bare Cu(111), C atom (bonded to 3 H and As; one of 3 alike) of intact adsorbed AsMe3, coverage 1.14 per nm² / r²SCAN+rVV10 / carbon–hydrogen bond length: 1.09 angstrom / carbon–arsenic bond length: 1.95 angstrom / vertical position with respect to the top non-H surface atom prior to adsorption: 3.3 angstrom
H$_{3}$PO$_{4}$-induced Si–O bond scission in Si(CH$_{3}$)(OH)$_{2}$–OSiH$_{3}$ (low-k OSG cluster model) in water, plus 4 explicit H2O, etchant conc. 1 M, proceeding associatively / ωB97M-V/SMD//B3LYP-D4 (remark: this method missed its lab check) / effective activation Gibbs energy at 25 °C (maximum rise above the lowest preceding minimum, reactants included): 82.2 kJ/mol / log10 of the Eyring rate constant per bond (s⁻¹) at 25 °C and 1 M etchant: -1.6 / log10 of the bimolecular Eyring rate constant per bond (L mol⁻¹ s⁻¹, 25 °C, dilute limit): -1.6
dissociation of SiH$_{3}$CH$_{3}$* into SiH$_{2}$CH$_{3}$* and H* on the Si-terminated C54 TiSi$_{2}$(111) surface precovered with 5.9 I atoms/nm², surface cell area 1.36 nm² / rev-vdW-DF2 (remark: this method missed its lab check on clean surfaces' barriers; the layer has a lower arrangement that the search missed; the layer rearranges into a higher form than its reference, and a lower one may exist) / activation energy from the adsorbed reactant: 0.75 eV / energy of the activated complex relative to the reactant in the gas phase: 0.41 eV
amorphous In-Zn oxide (In:Zn = 1:2), O atom (neighbours Zn at 2.00 Å (which has 4 O), In at 2.12 Å (5 O), In at 2.17 Å (5 O), In at 2.42 Å (6 O); 2.68 Å from the defect) at an O vacancy (charge +2; the missing O was bonded to 2 In and 2 Zn; nearest metals Zn at 2.2 Å, Zn at 2.7 Å, In at 2.8 Å, In at 3.0 Å and Zn at 3.1 Å) / r²SCAN ΔSCF (remark: not checked against measurements; a learned potential made the glass; without the cell's charged background, about 0.2 eV higher per unit of positive charge) / XPS chemical shift ΔE$_{b}$ of the O 1s level relative to its mean in the defect-free film: -0.06 eV
Ta atom dissolved interstitially in amorphous ZrB$_{2}$, initially placed in the largest voids and relaxed, averaged over sites / PBEsol on r²SCAN geometries (remark: the same calculation in r2SCAN missed its lab check; a learned potential made the glass; other atoms move most in some hops; single hops understate the barrier to diffusion) / activation energy of the lowest-barrier elementary jump: 2.75 eV / solution energy at the transition state of the lowest-barrier hop (bulk Ta reference): 3.02 eV
diamond cubic silicon, interstitial magnesium, charge +1, spin 1/2, about Td symmetry, nucleus: Si with 4 Si at 2.34 to 2.44 Å and 1 Mg at 2.50 Å, 2.5 Å from the atom with the most spin, mean of 4 alike / hybrid DFT (HSE06) (remark: probably depends on the cell's size; sensitive to the k-mesh; the isotropic part lacks core polarization) / isotropic hyperfine interaction with the ²⁹Si nucleus: -33.5 MHz / ²⁹Si anisotropic hyperfine parameter b (with A∥ = a + 2b): 0.47 MHz
(100) face of TiN with no adsorbed species, one impact of a neutral 35 eV Ar atom, incidence angle 0° from the normal, aimed 0.1 Å from the highest Ti, line passing an Ti (depth 0.2 Å) at 0.10 Å and an N (depth 2.2 Å) at 0.10 Å, 0 K, depths below the host's topmost atom, negative if above / r²SCAN molecular dynamics (remark: one trajectory, not a mean) / projectile kinetic energy at 37.7 fs: 2.19 eV / projectile kinetic energy at 55.4 fs: 3.27 eV / projectile kinetic energy at 71.8 fs: 3.54 eV / projectile kinetic energy at 88.1 fs: 3.59 eV / projectile kinetic energy at 104.8 fs: 3.57 eV / projectile kinetic energy at 119.7 fs: 3.56 eV
monoclinic hafnium oxide (No. 14), strontium-tantalum pair ($\mathrm{Sr_{Hf}}$–$\mathrm{Ta_{Hf}}$), lowest formation energy configuration for each q / DFT (r2SCAN) (remark: not checked against measurements) / lowest of the three principal elastic dipole components, charge -1, Fermi level pinned to the VBM (positive = lattice dilation): 7.8 eV / second-largest principal value of the elastic dipole tensor P$_{ij}$ at q = -1 with the Fermi level at the valence band edge (positive sign for expansion): 13.2 eV / P$_{1}$ in the -1 charge state for E$_{F}$ = E$_{v}$ (elastic dipole principal values ordered P$_{1}$ ≥ P$_{2}$ ≥ P$_{3}$, positive for dilatation of the crystal): 19.2 eV
TaP (tantalum phosphide) (No. 109), self-supporting film (orientation (001), thickness 1.14 nm), asymmetric slab of 8 atomic layers, ordered Cl adlayer (9 atoms/nm²) on the Ta-terminated top surface, 300 K, transport along the higher-conductivity in-plane <100> direction / PBEsol + non-self-consistent spin-orbit coupling on rescaled r²SCAN geometries (remark: not checked against measurements; for the clean film: functionals differ widely on its moments) / ballistic conductance normalized to the clean-film value in the same crystallographic direction: 0.723
bare (-111) surface of monoclinic ZrO$_{2}$, surface O atom (bonded to 2 Zr, and to Ga of the adsorbate; level with the adsorbate-free surface's top heavy atom) beside intact adsorbed GaEt3, adsorbate coverage of 0.75 per nm² / PBEsol ΔSCF on r²SCAN+rVV10 geometries (remark: its lab check passed, but had no case like this) / O 1s BE (vs. E$_{vac}$ of the adsorbate-free surface, one-point calibration to experiment): 534.87 eV / O 1s chemical shift referenced to the substrate's own O 1s line: -0.47 eV
ε-TaN(10-11), N-terminated, with one N at 4.8 Å depth replaced by In / r²SCAN+rVV10 on rescaled rev-vdW-DF2 geometries (remark: the same calculation in rev-vdW-DF2 missed its lab check on pure metals; metastable, as a structure with a displaced host atom lies over 1 eV lower) / substitution energy of In for N, In from gaseous InH$_{3}$ minus 3/2 H$_{2}$, N returned to gaseous NH$_{3}$ minus 3/2 H$_{2}$: 9.15 eV
amorphous multicomponent oxide with In, Ga and Zn cations in a mole ratio of 2:3:1, O atom (neighbours Ga at 1.96 Å (which has 4 O), Ga at 2.02 Å (5 O), In at 2.19 Å (6 O), In at 2.35 Å (6 O)), defect-free quenched configuration #3, spectral broadening 1 eV, measured ZnO peak used as the energy calibration standard / LAK with a full core hole on r²SCAN geometries (remark: not checked against measurements; a learned potential made the glass) / O K-edge σ$_{abs}$ at peak 1 of 2: 1.33 Mb / O K-edge XAS peak cross-section (peak 2 of 2): 0.77 Mb